Computed values

r2SCAN run on orthorhombic GeSi₂ in Imma, #74 finished: min. optical phonon freq. at Γ (imag. as negative) = 109.1 cm⁻¹
PBEsol run on tetragonal HgCdSe₂ in P-4m2, #115, -4.5% biaxial strain in the (001) plane finished: min. optical phonon freq. at Γ (imag. as negative) = 20.42 cm⁻¹
EAM (force field) run on hcp Co in P6₃/mmc, #194 finished: min. optical phonon freq. at Γ (imag. as negative) = 131.2 cm⁻¹
PBE run on cubic AlAs, -0.75% biaxial strain in the (001) plane finished: min. optical phonon freq. at Γ (imag. as negative) = 348.7 cm⁻¹, orientationally averaged electronic relative permittivity εr,∞ = 9.511 [experiment: unstrained AlAs (zincblende, F-43m): electronic permittivity = 8.16]
PBEsol run on orthorhombic MoZrSi₂ in Pmm2, #25 finished: min. optical phonon freq. at Γ (imag. as negative) = 167.0 cm⁻¹
CHGNet 0.3.0 (machine-learned potential) run on MnP-type NiSi in Pnma, -1.2% uniaxial strain along [001] finished: min. optical phonon freq. at Γ (imag. as negative) = 81.85 cm⁻¹
PBE+D4 run on orthorhombic Al₃InSb₂As₂ in Amm2, #38 finished: min. optical phonon freq. at Γ (imag. as negative) = 34.06 cm⁻¹
LDA run on GaSe, 2D form finished: min. optical phonon freq. at Γ (imag. as negative) = 54.97 cm⁻¹
PET-OMAD-S (machine-learned potential) run on rhombohedral GeTe, -0.8% biaxial strain in the (10-10) plane finished: min. optical phonon freq. at Γ (imag. as negative) = 61.72 cm⁻¹
CHGNet 0.3.0 (machine-learned potential) run on orthorhombic SnSi₇ in Amm2, #38, +1% biaxial strain in the (001) plane finished: min. optical phonon freq. at Γ (imag. as negative) = 40.92 cm⁻¹
PBE run on cubic Co₃Ir in Pm-3m, #221 finished: min. optical phonon freq. at Γ (imag. as negative) = 133.4 cm⁻¹
PET-OMat-S (machine-learned potential) run on tetragonal Al₂Co₃Mn₃ in P-4m2, #115 finished: min. optical phonon freq. at Γ (imag. as negative) = 130.8 cm⁻¹